Computed values

rev-vdW-DF2 predicts that N2H4 on the Rh(111) surface at a hexafluoroacetylacetonate precoverage of 1.3 nm⁻² (1.57 nm² cell, hfac: hexafluoroacetylacetonate) has a shortest adsorbate-to-substrate N–Rh bond distance of 2.11 Å, a maximum N-H bond length within the adsorbate of 1.04 Å and a N–N bond length in the adsorbate of 1.47 Å.